Calculated properties

crystal	system	functional	remark	result
gaseous MnOCl2	name: dichlorooxomanganese	G0W0@ωB97X-D3(BJ)//ωB97X-D3(BJ)	not checked against measurements	electron binding energy of occupied level 1, numbered downward from the highest with degenerate levels taken together 11.2 eV; electron binding energy of occupied level 2, numbered downward from the highest with degenerate levels taken together 11.7 eV; electron binding energy of occupied level 3, numbered downward from the highest with degenerate levels taken together 11.9 eV; electron binding energy of occupied level 4, numbered downward from the highest with degenerate levels taken together 12.0 eV; electron binding energy of occupied level 5, numbered downward from the highest with degenerate levels taken together 12.4 eV; electron binding energy of occupied level 6, numbered downward from the highest with degenerate levels taken together 12.5 eV
gaseous Co(CO)2(NO)(NH3)	name: amminedicarbonyl(nitrosyl)cobalt	G0W0@ωB97X-D3(BJ)//ωB97X-D3(BJ)	not checked against measurements; spin-contaminated	electron binding energy of occupied level 1, numbered downward from the highest with degenerate levels taken together 7.4 eV; electron binding energy of occupied level 2, numbered downward from the highest with degenerate levels taken together 7.6 eV; electron binding energy of occupied level 3, numbered downward from the highest with degenerate levels taken together 8.2 eV; electron binding energy of occupied level 4, numbered downward from the highest with degenerate levels taken together 8.3 eV; electron binding energy of occupied level 5, numbered downward from the highest with degenerate levels taken together 8.6 eV; electron binding energy of occupied level 6, numbered downward from the highest with degenerate levels taken together 9.3 eV
gaseous Ti(GeH3)Cl3	name: trichloro(germyl)titanium	G0W0@ωB97X-D3(BJ)//ωB97X-D3(BJ)	not checked against measurements	electron binding energy of occupied level 1, numbered downward from the highest with degenerate levels taken together 9.7 eV; electron binding energy of occupied level 2, numbered downward from the highest with degenerate levels taken together 11.9 eV; electron binding energy of occupied level 3, numbered downward from the highest with degenerate levels taken together 12.1 eV; electron binding energy of occupied level 4, numbered downward from the highest with degenerate levels taken together 12.6 eV; electron binding energy of occupied level 5, numbered downward from the highest with degenerate levels taken together 12.8 eV; electron binding energy of occupied level 6, numbered downward from the highest with degenerate levels taken together 13.4 eV
gaseous Rh(OMe)	name: methoxorhodium	G0W0@ωB97X-D3(BJ)//ωB97X-D3(BJ)	not checked against measurements	electron binding energy of occupied level 1, numbered downward from the highest with degenerate levels taken together 7.9 eV; electron binding energy of occupied level 2, numbered downward from the highest with degenerate levels taken together 8.0 eV; electron binding energy of occupied level 3, numbered downward from the highest with degenerate levels taken together 8.3 eV; electron binding energy of occupied level 4, numbered downward from the highest with degenerate levels taken together 8.6 eV; electron binding energy of occupied level 5, numbered downward from the highest with degenerate levels taken together 9.1 eV; electron binding energy of occupied level 6, numbered downward from the highest with degenerate levels taken together 9.5 eV
gaseous SO2Br2	name: dibromodioxosulfur	G0W0@ωB97X-D3(BJ)//ωB97X-D3(BJ)	-	electron binding energy of occupied level 1, numbered downward from the highest with degenerate levels taken together 11.5 eV; electron binding energy of occupied level 2, numbered downward from the highest with degenerate levels taken together 11.6 eV; electron binding energy of occupied level 3, numbered downward from the highest with degenerate levels taken together 11.8 eV; electron binding energy of occupied level 4, numbered downward from the highest with degenerate levels taken together 12.3 eV; electron binding energy of occupied level 5, numbered downward from the highest with degenerate levels taken together 12.7 eV; electron binding energy of occupied level 6, numbered downward from the highest with degenerate levels taken together 13.7 eV
gaseous ScCl2(NHMe)	name: dichloro(methylamido)scandium	G0W0@ωB97X-D3(BJ)//ωB97X-D3(BJ)	not checked against measurements	electron binding energy of occupied level 1, numbered downward from the highest with degenerate levels taken together 9.7 eV; electron binding energy of occupied level 2, numbered downward from the highest with degenerate levels taken together 11.6 eV; electron binding energy of occupied level 3, numbered downward from the highest with degenerate levels taken together 11.6 eV; electron binding energy of occupied level 4, numbered downward from the highest with degenerate levels taken together 11.7 eV; electron binding energy of occupied level 5, numbered downward from the highest with degenerate levels taken together 12.2 eV; electron binding energy of occupied level 6, numbered downward from the highest with degenerate levels taken together 12.4 eV
gaseous XeF2	name: xenon difluoride	G0W0@ωB97X-D3(BJ)//ωB97X-D3(BJ)	-	electron binding energy of occupied level 1, numbered downward from the highest with degenerate levels taken together 12.7 eV
gaseous Bi(OtBu)3	name: tris(tert-butoxo)bismuth	G0W0@ωB97X-D3(BJ)//ωB97X-D3(BJ)	-	electron binding energy of occupied level 1, numbered downward from the highest with degenerate levels taken together 9.1 eV
gaseous Mo(OMe)3	name: trimethoxomolybdenum	G0W0@ωB97X-D3(BJ)//ωB97X-D3(BJ)	not checked against measurements	electron binding energy of occupied level 1, numbered downward from the highest with degenerate levels taken together 7.8 eV; electron binding energy of occupied level 2, numbered downward from the highest with degenerate levels taken together 8.1 eV; electron binding energy of occupied level 3, numbered downward from the highest with degenerate levels taken together 10.2 eV; electron binding energy of occupied level 4, numbered downward from the highest with degenerate levels taken together 10.4 eV; electron binding energy of occupied level 5, numbered downward from the highest with degenerate levels taken together 10.7 eV; electron binding energy of occupied level 6, numbered downward from the highest with degenerate levels taken together 11.4 eV
gaseous Pd(CO)3	name: tricarbonylpalladium	G0W0@ωB97X-D3(BJ)//ωB97X-D3(BJ)	not checked against measurements	electron binding energy of occupied level 1, numbered downward from the highest with degenerate levels taken together 9.1 eV; electron binding energy of occupied level 2, numbered downward from the highest with degenerate levels taken together 9.4 eV; electron binding energy of occupied level 3, numbered downward from the highest with degenerate levels taken together 10.1 eV; electron binding energy of occupied level 4, numbered downward from the highest with degenerate levels taken together 15.5 eV; electron binding energy of occupied level 5, numbered downward from the highest with degenerate levels taken together 16.3 eV; electron binding energy of occupied level 6, numbered downward from the highest with degenerate levels taken together 19.4 eV
gaseous Bi(vinyl)2	name: divinylbismuth	G0W0@ωB97X-D3(BJ)//ωB97X-D3(BJ)	not checked against measurements	electron binding energy of occupied level 1, numbered downward from the highest with degenerate levels taken together 7.2 eV; electron binding energy of occupied level 2, numbered downward from the highest with degenerate levels taken together 9.4 eV; electron binding energy of occupied level 3, numbered downward from the highest with degenerate levels taken together 9.6 eV; electron binding energy of occupied level 4, numbered downward from the highest with degenerate levels taken together 10.0 eV; electron binding energy of occupied level 5, numbered downward from the highest with degenerate levels taken together 10.4 eV; electron binding energy of occupied level 6, numbered downward from the highest with degenerate levels taken together 10.8 eV
gaseous Ga(EtCp)Me	name: (ethylcyclopentadienyl)(methyl)gallium	G0W0@ωB97X-D3(BJ)//ωB97X-D3(BJ)	not checked against measurements	electron binding energy of occupied level 1, numbered downward from the highest with degenerate levels taken together 6.8 eV; electron binding energy of occupied level 2, numbered downward from the highest with degenerate levels taken together 8.1 eV; electron binding energy of occupied level 3, numbered downward from the highest with degenerate levels taken together 8.5 eV; electron binding energy of occupied level 4, numbered downward from the highest with degenerate levels taken together 8.6 eV; electron binding energy of occupied level 5, numbered downward from the highest with degenerate levels taken together 10.6 eV; electron binding energy of occupied level 6, numbered downward from the highest with degenerate levels taken together 11.4 eV
gaseous Hf(vinyl)4	name: tetravinylhafnium	G0W0@ωB97X-D3(BJ)//ωB97X-D3(BJ)	not checked against measurements	electron binding energy of occupied level 1, numbered downward from the highest with degenerate levels taken together 9.6 eV; electron binding energy of occupied level 2, numbered downward from the highest with degenerate levels taken together 9.9 eV; electron binding energy of occupied level 3, numbered downward from the highest with degenerate levels taken together 10.4 eV; electron binding energy of occupied level 4, numbered downward from the highest with degenerate levels taken together 10.7 eV; electron binding energy of occupied level 5, numbered downward from the highest with degenerate levels taken together 13.6 eV; electron binding energy of occupied level 6, numbered downward from the highest with degenerate levels taken together 13.9 eV
gaseous Ti(NMe2)3(O2CH)	name: tris(dimethylamido)(formato)titanium	G0W0@ωB97X-D3(BJ)//ωB97X-D3(BJ)	not checked against measurements	electron binding energy of occupied level 1, numbered downward from the highest with degenerate levels taken together 8.1 eV; electron binding energy of occupied level 2, numbered downward from the highest with degenerate levels taken together 8.4 eV; electron binding energy of occupied level 3, numbered downward from the highest with degenerate levels taken together 10.8 eV; electron binding energy of occupied level 4, numbered downward from the highest with degenerate levels taken together 11.0 eV; electron binding energy of occupied level 5, numbered downward from the highest with degenerate levels taken together 11.3 eV; electron binding energy of occupied level 6, numbered downward from the highest with degenerate levels taken together 11.5 eV
gaseous Re(NMe2)	name: (dimethylamido)rhenium	G0W0@ωB97X-D3(BJ)//ωB97X-D3(BJ)	not checked against measurements	electron binding energy of occupied level 1, numbered downward from the highest with degenerate levels taken together 6.4 eV; electron binding energy of occupied level 2, numbered downward from the highest with degenerate levels taken together 7.0 eV; electron binding energy of occupied level 3, numbered downward from the highest with degenerate levels taken together 8.4 eV; electron binding energy of occupied level 4, numbered downward from the highest with degenerate levels taken together 8.9 eV; electron binding energy of occupied level 5, numbered downward from the highest with degenerate levels taken together 9.0 eV; electron binding energy of occupied level 6, numbered downward from the highest with degenerate levels taken together 10.5 eV
gaseous MoBr2	name: molybdenum dibromide	G0W0@ωB97X-D3(BJ)//ωB97X-D3(BJ)	not checked against measurements	electron binding energy of occupied level 1, numbered downward from the highest with degenerate levels taken together 8.6 eV; electron binding energy of occupied level 2, numbered downward from the highest with degenerate levels taken together 9.0 eV; electron binding energy of occupied level 3, numbered downward from the highest with degenerate levels taken together 9.7 eV; electron binding energy of occupied level 4, numbered downward from the highest with degenerate levels taken together 10.9 eV; electron binding energy of occupied level 5, numbered downward from the highest with degenerate levels taken together 11.0 eV; electron binding energy of occupied level 6, numbered downward from the highest with degenerate levels taken together 11.4 eV